Computed values

With rev-vdW-DF2, we obtain for the Al(CH3CH(CH2)CH3)3Cl surface species on the Al-terminated (100) facet of RuAl a shortest Cl–Al bond length between adsorbate and surface of 2.37 Å, a longest Al–C bond in the adsorbed species of 2.04 Å, a largest C-C bond length inside the adsorbate of 1.54 Å and an Al-Cl bond length of the adsorbed species of 2.38 Å.

Calculations on the TaCl5/NiAl(110) adsorption system with a bare substrate (1.08 intact molecules per nm²) with r2SCAN+rVV10 yield a shortest bond from adsorbate Cl to surface Al of 2.41 Å, a shortest bond from adsorbate Ta to surface Ni of 2.41 Å and a largest adsorption-induced change in Ta-Cl bond length of 0.177 Å.

With r2SCAN+rVV10, we obtain for SiCl4 adsorbed on the clean α-Al2O3(1-102) surface (0.82 intact molecules per nm²) (remark: a bond of the surface opens) a shortest bond from adsorbate Cl to surface Al of 2.31 Å, a shortest bond from adsorbate Si to surface O of 1.66 Å and a largest adsorption-induced change in Si-Cl bond length of 0.288 Å.

Calculations on Cl2 on the bare aluminum (111) surface (coverage 0.91 per nm², reacted: split into 2 × Cl (on Al), 1 Cl-Cl bond opened) with RPBE yield a shortest bond from adsorbate Cl to surface Al of 2.20 Å.

With r2SCAN+rVV10, we obtain for AlCl3 adsorbed on AlN(0001) with 3/4 ML F (three F per four top Al atoms) (1.00 intact molecules per nm²) (remark: partly dissociated, with a bond stretched by over 18%; the slab has an unscreened polarization field; at best metastable, as a reacted form is lower in r2SCAN+rVV10; a bond of the surface opens) a shortest bond from adsorbate Cl to surface Al of 2.21 Å, a shortest bond from adsorbate Al to surface F of 1.76 Å and a largest adsorption-induced change in Al-Cl bond length of 0.493 Å.